[vdW-DF] orthorhombic La2Mg(001) surface in Cmcm, #63, 5.7 Å thin film (remark: doubtful: the cells may differ in a second way, such as a distortion that only some of them made, so their differences needn't come from the stated change): electronic density of states near the Fermi level (within about 0.2 eV) = 1.334 states/eV per atom
[mBEEF] monoclinic RhV(001) surface in P2/m, #10, 19.5 Å thin film: electronic density of states near the Fermi level (within about 0.2 eV) = 0.870 states/eV per atom
[DFT (PBEsol)] AuMgSb, (110) film, ~11 Å thick, indexed on the ordered crystal's axes, outermost Mg replaced by Sn (remark: doubtful): electronic density of states near the Fermi level (within about 0.2 eV) = 0.279 states/eV per atom
[optPBE-vdW] cubic MoNb(110) surface in Fd-3m, #227, 9.0 Å thin film (remark: doubtful): electronic density of states near the Fermi level (within about 0.2 eV) = 0.955 states/eV per atom
[DFT (PBEsol)] tetragonal ZnPt2MgSr(100) surface in I-4m2, #119, 4.2 Å thin film: electronic density of states near the Fermi level (within about 0.2 eV) = 0.311 states/eV per atom
[HSEsol] rhombohedral Zr3N in R-3c, #167: electronic density of states near the Fermi level (within about 0.2 eV) = 0.603 states/eV per atom
[r2SCAN meta-GGA] mitrofanovite Pt3Te4(11-20) surface, 8.0 Å thin film: electronic density of states near the Fermi level (within about 0.2 eV) = 0.336 states/eV per atom
[MS-PBEl] tetragonal Hf3Si(110) surface in I-4, #82, 7.6 Å thin film: electronic density of states near the Fermi level (within about 0.2 eV) = 0.999 states/eV per atom
[HISS+SOC] PtSrAs, (11-20) film, ~11 Å thick, indexed on the ordered crystal's axes, outermost Sr replaced by Ca: electronic density of states near the Fermi level (within about 0.2 eV) = 0.264 states/eV per atom
[vdW-DF-C09] rhombohedral YLaP2 in R-3m, #166: electronic density of states near the Fermi level (within about 0.2 eV) = 0.113 states/eV per atom
[HSE06+D3(BJ)] monoclinic Nb2ZrTe6 in C2/m, #12: electronic density of states near the Fermi level (within about 0.2 eV) = 0.393 states/eV per atom
[BEEF-vdW] YbRu2Si2 in I4/mmm, (100) surface, 4.1 Å film (remark: doubtful): electronic density of states near the Fermi level (within about 0.2 eV) = 0.651 states/eV per atom
[DFT-LDA] trigonal Si3CGe2(11-20) surface in P3m1, #156, 5.5 Å thin film: electronic density of states near the Fermi level (within about 0.2 eV) = 0.399 states/eV per atom
[PBEsol+SOC] rhombohedral Ga2Fe3 in R-3m, #166: electronic density of states near the Fermi level (within about 0.2 eV) = 0.625 states/eV per atom, maximum spin magnetic moment on a single atom = 2.222 μB, magnitude of the largest atomic orbital magnetic moment = 0.052 μB
[r2SCAN meta-GGA] tetragonal Ir5Ru4V4(101) surface in I4/m, #87, 10.5 Å thin film: electronic density of states near the Fermi level (within about 0.2 eV) = 0.930 states/eV per atom
[DFT (PBEsol)] YbCuBi in P63mc, (10-10) surface, 7.9 Å film: electronic density of states near the Fermi level (within about 0.2 eV) = 3.060 states/eV per atom